Calculated properties

| formula | theory | remark | reaction energy relative to isolated adsorbed species, without coadsorbate interactions [eV] |
|---|---|---|---|
| H loss from Ta(NH3)Cl3* to give Ta(NH2)Cl3* and H* on the N-terminated (10-11) facet of epsilon-TaN | r2SCAN+rVV10//rev-vdW-DF2 | this method puts whole depositions too far uphill | -1.33 |